Formula & System & Functional & Remark & Result \\
\hline
Ru(EtCp) adsorbed on Ru(10-11) & - & r²SCAN+rVV10//rev-vdW-DF2 & the same calculation in rev-vdW-DF2 missed its lab check & energy of formation from Ru(s), CH₄(g) and H₂(g) 5.80 eV \\
F_i in a melt-quenched a-InGaZnO₄ model, dT/dt = -270 K/ps during the quench & fluoride site at q = -1, bond lengths F–Zn 2.21 Å, F–In 2.21 and 2.28 Å, Fermi level at the CBM, relative to ½F₂ & DFT-r2SCAN & a learned potential made the glass; not checked against measurements; one site in one model & ΔE_f (charge -1) -3.36 eV \\